[r2SCAN] TiV4Si3 (I4/mcm) (remark: With all its spins parallel, the crystal lies 6.3 meV per spin above this order in r2SCAN, which is far less than in the model. So its spins don't follow the model, and none of these values can be relied on): average vanadium spin moment with its induced spin polarisation included = 0.91 μ_B
[r2SCAN] LaCr2Si2C (P4/mmm): average chromium spin moment with its induced spin polarisation included = 1.65 μ_B
[r2SCAN] magnesium cobalt phosphide MgCo4P2 (P42/mnm): average cobalt spin moment with its induced spin polarisation included = 0.69 μ_B
[r2SCAN] rubidium lithium ruthenium fluoride RbLiRuF6 (P312): average ruthenium spin moment with its induced spin polarisation included = 2 μ_B
[r2SCAN+rVV10] KLiOsBr6 (P-31c): average osmium spin moment with its induced spin polarisation included = 2 μ_B
[r2SCAN+U] FeAsO4 (P6422): average iron spin moment with its induced spin polarisation included = 5 μ_B
[r2SCAN] cesium silver indium fluoride CsAgInF6 (Imma): average silver spin moment with its induced spin polarisation included = 1 μ_B
[r2SCAN+U] monoclinic FePO4: average iron spin moment with its induced spin polarisation included = 5 μ_B
[r2SCAN] NiAs-type NiS: average nickel spin moment with its induced spin polarisation included = 1.44 μ_B
[r2SCAN+rVV10] C14H16FeN2O6 (P21/c): average iron spin moment with its induced spin polarisation included = 4 μ_B
[r2SCAN] lanthanum copper palladium oxide LaCu3Pd4O12 (Im-3): average copper spin moment with its induced spin polarisation included = 1.06 μ_B
[r2SCAN+U] barium hafnium vanadium oxide Ba2HfVO6 (I4/mmm): average vanadium spin moment with its induced spin polarisation included = 1 μ_B